Simulation summary

| crystal | symmetry | system | method | remark | result |
|---|---|---|---|---|---|
| the gas-phase reaction AsH2(NH2) → AsH + NH3 | - | - | ωB97M(2)//PBE0-D3(BJ) | not checked against measurements; the products need a change of spin | activation enthalpy at 298 K (one step) 201.2 kJ/mol |
| polar orthorhombic (Pca21) HfO2 with Ca on 3.12% of the cation sites and compensating vacancies on 1.56% of the O sites | - | (111) film at -3% biaxial strain, one quasi-random Hf31CaO63 cell, uniform polarization reversal with the polar and spacer layers swapping roles | LDA | not checked against measurements | switching barrier 50.9 meV per formula unit; energy of the reversed state relative to the start, with the dopants left in place 37.5 meV per formula unit; spontaneous polarization (half the charge switched along c) 55.5 μC/cm² |
| the first intermediate in the aqueous cleavage of the Al-O bond of Al(OH)2(H2O)-OSi(OH)3 (a cluster model of a silicate of Al) by HO2⁻ (keeping its O-O bond) | - | 3 further explicit waters, etchant at 1 mol/L, a path on which the metal first binds the new group; at this point: with the bond whole and a new group other than water on the metal | ωB97M-V/SMD//B3LYP-D4 | - | Al-O Wiberg bond order (bond to the leaving group) 0.57; intrinsic atomic orbital charge on the central Al 1.51 e; intrinsic atomic orbital charge on the leaving O -1.07 e |
| gaseous SiMe | - | name: methylsilicon | ωB97M-V//ωB97X-D3(BJ) | - | Si 3p share of the orbital emptied by vertical ionization 94 %; H 1s share of the orbital emptied by vertical ionization 5 %; root-mean-square radius of the orbital emptied by vertical ionization 1.7 Å |
| regular Ga-O bond near the a-HfO2/a-InGaZn4O7 interface | - | 2.1 Å into the amorphous InGaZn4O7 from interface 1, total charge 0, reaction: Ga-O + H2 → Ga-H + H-O | HSE06 | one path at one site in one model; the products have a lower arrangement; not checked against measurements | reverse barrier 0.44 eV; reaction energy (final less initial state) -0.16 eV |
| reactant complex of the gas-phase protolysis Ir(MeCp)(chd) + HCl → Ir(chd)Cl + MeCpH | - | singlet; MeCpH: 1-methylcyclopentadiene, chd: 1,3-cyclohexadiene | PW6B95-D3(BJ)//ωB97X-D3(BJ) | not checked against measurements | enthalpy at 298 K relative to the separated reactants -25.1 kJ/mol |
| reaction Co(CH2CHCH2)(CO)3* → Co(CH2CHCH2)(CO)2* + CO* on Co/Si-terminated CoSi(100) precovered with 3.8 CO per nm² | - | 1.56 nm² cell | optB88-vdW//rev-vdW-DF2 | the same calculation in rev-vdW-DF2 missed its lab check on clean surfaces' barriers; the barrier may be too high, as the path starts above the reactants' lowest state; an earlier saddle may be higher | activation barrier from the adsorbed reactant 0.45 eV; energy of the transition state relative to the gas-phase reactant -1.71 eV |
| monoclinic HfO2 | P21/c, #14 | Mo_Hf, net spin 1 μB at charge -3 and 0 μB at charge -4, in a metastable form at charge -3 | HSE06 | one charge is never the lowest (negative U) | mass-weighted displacement ΔQ between the charge states (-3/-4) 2.82 amu^½ Å; largest displacement of an atom between the charge states (-3/-4) 0.22 Å |